Task: estimate the PBEsol on r²SCAN geometries result for a recoiling N atom in boron nitride (hexagonal BN structure, bonded to 3 B, 192-atom cell at 0 K, at r2SCAN+rVV10's lattice, kicked about 3° off [-1010], 3° from pointing at a bonded neighbour, on a line that passes 0.1 Å from the B atom 1.4 Å ahead, one trajectory after a recoil of 88.7 eV) (remark: not checked against measurements).
Answer: energy stored in the relaxed damage 10.24 eV